Simulation summary

Calculations on a pair made of hafnium-site tungsten and hafnium-site calcium (WHf–CaHf) in monoclinic hafnium oxide (charge -2, spin 1, about C1 symmetry, nucleus: W with 7 O at 1.97 to 2.21 Å, part of the defect and with the most spin) with PBEsol on HSE06 geometries yield a N↑ − N↓ in the atom's Voronoi cell of 1.343 electrons. Calculations on C on Si's site next to vanadium (V, which isn't a vacancy) on Si's site in 4H-SiC in P63mc (4H polytype, charge 0, spin 1/2, on the quasi-cubic site of Si and the quasi-cubic site of Si, about C1 symmetry, nucleus: Si with 4 C at 1.87 to 1.89 Å, 3.06 Å from the atom with the most spin) with DD-PBE0 on HSE06 geometries yield a N↑ − N↓ in the atom's Voronoi cell of 0.011 electrons. With r2SCAN on HSE06 geometries, we obtain for a pair made of hafnium-site titanium and hafnium-site scandium (TiHf–ScHf) in HZO (HfZrO4) in Pc (polar orthorhombic phase, Hf and Zr in alternate (001) planes, charge 0, spin 1/2, about C1 symmetry, nucleus: O with 1 Ti at 1.86 Å, 1 Zr at 2.26 Å and 1 Hf at 2.41 Å, 2.4 Å from the atom with the most spin) (remark: a lower, rearranged state exists) a N↑ − N↓ in the atom's Voronoi cell of 0.190 electrons.